Computed values

We ran LAK on Cs2Zn3SiP4 in C222 and found that its net magnetization is 0.0 μB/atom.